DFT results

| Crystal | Case | Functional | Remark | Result |
|---|---|---|---|---|
| gaseous MoCl4(NCMe)⁻ | anion of: (acetonitrile)tetrachloromolybdenum | ωB97M-V//ωB97X-D3(BJ) | - | spin multiplicity of the ground state 4 |
| amorphous SiO2 film surface with an areal OH density of 4.1/nm² | reaction O-H* + AlMe2(OiPr) → O-AlMe(OiPr)* + CH4 (AlMe2(OiPr) = isopropoxodimethylaluminium), 1.45 nm² cell | HSE06-D3(BJ)//r2SCAN+rVV10 | not checked against measurements; one patch of a glass that a learned potential made; the gaseous product is hardly bound there; the slab has a lower form | reaction energy from the separated reactants to the adsorbed products -2.33 eV |
| boron-doped amorphous silica (4 B per 15 Si, Si30B8O72 supercell) | reaction Si-O + HF → Si-F + H-O of one molecule with one Si-O bond, at one 1.62 Å bond picked for a low transition state, with the attacked Si bonded to 4 O, and the leaving O to 2 Si at an angle of 130° to the bond | r2SCAN+rVV10 | not checked against measurements; the glass is a bond-switching model | energy of the unreacted molecule adjacent to the bond vs. the isolated molecule and guest-free glass -0.51 eV |
| fluorinated wurtzite ZnO(10-10), with 11.9 F per nm² | ligand transfer F* + HBr → Br* + HF, which hands Br to a top Zn atom (originally bonded to 4 F and 1 O), 1.34 nm² cell | rev-vdW-DF2//r2SCAN+rVV10 | r2SCAN+rVV10 missed its lab check on barriers; a higher saddle may lie on the way; the saddle covers only a later part of the step; the saddle covers only part of the step; the surface is metastable, as it has a lower form | energy barrier of the back reaction from the adsorbed products 0.70 eV |
| process SbHF(g) + e⁻ → SbH(g) + F⁺(g) + 2e⁻ | - | B2GP-PLYP-D3(BJ)//ωB97X-D3(BJ) | not checked against measurements | thermochemical threshold at 0 K 21.55 eV |
| interstitial-type H defect near the boundary of non-crystalline SiO2 on non-crystalline InGaZnO4 | 1.9 Å into the amorphous InGaZnO4 from interface 2, bonded to 1 O at charge +1, bonded to 1 Zn at charge -1 | HISS | one site in one model; the H stays a proton, with its electrons on the stack's own atoms; the same calculation in HSE06 missed its lab check | effective correlation energy U for defect charge q = 0 -1.95 eV |
| gas-phase reaction MoCl5 + H2O → MoCl4(OH) + HCl | - | PBE0-D3(BJ) | - | imaginary frequency of the transition state (absolute value) 570 cm^-1; d_TS(O-H), breaking bond 1.388 angstrom; d_TS(Mo-Cl), breaking bond 2.745 angstrom; Cl-H distance of the forming bond at the TS 1.419 angstrom; Mo-O distance of the forming bond at the TS 1.994 angstrom |
| In-Ga-Zn oxide (amorphous, 2:1:2 metal atomic ratio) | O atom (neighbours Ga at 1.79 Å (which has 4 O), Ga at 1.88 Å (3 O), Zn at 2.03 Å (6 O); 2.68 Å from the defect) at an O vacancy (charge 0; the missing O was bonded to 1 In and 2 Ga; nearest metals Ga at 1.2 Å, In at 1.9 Å, Ga at 2.1 Å, Ga at 3.3 Å and Zn at 3.4 Å) | HSE06 on r2SCAN geometries | such values missed their lab check; a learned potential made the glass; it may ionize in a larger cell | C_Q (e²qQ/h) of ¹⁷O 4.83 MHz; quadrupolar asymmetry parameter η_Q 0.74 |